DFT results

compound & symmetry & case & method & remark & result \\
\hline
ZnCuBa₂ & P6₃/mmc, no. 194 & - & DFT (PBEsol) & without LO-TO splitting & highest phonon wavenumber at q = 0 (without LO–TO splitting) 154 cm^-1 \\
Cd₃Gd & P6₃/mmc, no. 194 & - & DFT (PBEsol) & - & electronic DOS in a window of about ±0.2 eV centered on the Fermi energy 0.648 states/eV per atom; spin polarization near EF -24.69 %; max. atomic spin moment ms 7.088 Bohr magnetons \\
CaPtP & P-3m1 & - & DFT (PBEsol) & doubtful & electronic DOS in a window of about ±0.4 eV centered on the Fermi energy 0.510 states/eV per atom \\
PtPd2Te6 & R-3 & - & PET-MAD-S 1.6 (machine-learned potential) & without LO-TO splitting & highest phonon wavenumber at q = 0 (without LO–TO splitting) 174 cm^-1 \\
NiSe & R3̄m, no. 166 & freestanding sheet, 2 layers thick & r2SCAN+D3(BJ) & - & electronic DOS in a window of about ±0.2 eV centered on the Fermi energy 0.760 states/eV per atom \\
HfGeSiN₄ & I2₁2₁2₁, no. 24 & neutral germanium vacancy (VGe), 28-atom host supercell, chemical potentials taken from the elemental phases & DFT (PBEsol) & doubtful: the cell, or its vacuum, may be too small for this result & formation enthalpy 5.44 eV \\
NiYGe₃ & Cmmm, no. 65 & (100) surface, d_slab = 4.0 Å & HISS & doubtful & electronic DOS in a window of about ±0.2 eV centered on the Fermi energy 0.452 states/eV per atom \\
MnAu6CdAg & Cm & - & PET-OMat-S (machine-learned potential) & - & volume per atom 17.8 Å³/atom \\
GaIn₆ & C2/m, no. 12 & neutral interstitial hydrogen atom (Hᵢ), calculated in a cell of 28 atoms & hybrid DFT (HSE06) & - & electronic DOS in a window of about ±0.4 eV centered on the Fermi energy 0.380 states/eV per atom \\
HgCdOSe & Pca2₁, no. 29 & - & MACE-MPA-0 (machine-learned potential) & without LO-TO splitting & highest phonon wavenumber at q = 0 (without LO–TO splitting) 408 cm^-1 \\
Li₄Si₂Se₅S & Cm, no. 8 & - & hybrid DFT (HSE06) & doubtful: it includes the strain energy of another functional's geometry & ΔH_mix relative to Li₂SiS₃ (Cmc21) and Li₂SiSe₃ (Cmc21) 6.383 meV atom⁻¹ \\
InGaSeTe & P63mc & Zn substituting for In, 1 in 8 & r2SCAN+D3(BJ) & - & a 4.047 Å; c 16.67 Å; mean dopant–neighbour distance over the 4 closest atoms 2.478 Å; lattice volume change on a per-atom basis -2.242 % \\
TiCoAl2 & R3m & - & EAM (force field) & doubtful: it relaxed to a cell whose proportions differ from the given one's by over 8% & volume per atom 15.5 Å³/atom \\
Na₂PSe₃ & Cmce, no. 64 & sulfur-on-phosphorus substitution (SP), 1/4 substitution & DFT (PBEsol) & - & substitution energy 2.00 eV \\
Cu₇Ag₂ & R3̄, no. 148 & - & hybrid DFT (HSE06) & - & electronic DOS in a window of about ±0.4 eV centered on the Fermi energy 0.229 states/eV per atom \\
SnGe₄Se₂Te₃ & R3m, no. 160 & - & DFT (PBEsol) & doubtful: the cell is unstable against strain in DFT & elastic constant C11 102.1 GPa; elastic constant C12 21.67 GPa; elastic constant C13 28.35 GPa; elastic constant C33 54.42 GPa; elastic constant C44 -1.43 GPa \\
NiFeCoO₄ & Imma, no. 74 & neutral nickel vacancy (VNi), calculated in a cell of 28 atoms & DFT (r2SCAN) & - & avg. 1NN radial relaxation around the defect (+ outward, − inward) 0.087 Å; maximum host-atom displacement 0.131 Å \\
Ag₄Mg₂Sr & - & film, in (100) orientation,, thickness t ≈ 11 Å (ordered-cell indices), Zn substitution at the outermost Ag sites & hybrid DFT (HSE06) & - & calculated energy gap 0.00 eV \\
Cs2ThH2S4 & P-1 & (110) surface, 13.1 Å film & DFT (PBEsol) & - & γ_surf 0.35 J m⁻² \\
Sn₂NbZrS₈ & Pm, no. 6 & indium-on-tin substitution (InSn) (site 2 of 2), 1/8 substitution & DFT (r2SCAN) & doubtful: it includes the strain energy of another functional's geometry & substitution energy -0.41 eV \\
AuCs₂H₅ & I4mm, no. 107 & (100) surface, d_slab = 9.3 Å & hybrid DFT (HSE06) & - & calculated energy gap 2.42 eV \\
Sb₃Se₄ & - & freestanding sheet & BEEF-vdW & - & work function φ 4.74 eV \\
MoHfGe & Pnma, no. 62 & (100) surface, d_slab = 3.5 Å & DFT (r2SCAN) & - & average nearest-neighbor distance 2.596 Å; distance between the top and bottom atomic planes of the slab 2.132 Å; minimum distance between any two atoms 2.587 Å \\
Ti₂Hf₃C₂N₃ & Imm2, no. 44 & (010) surface, d_slab = 6.7 Å & DFT (LDA) & - & work function φ 3.09 eV \\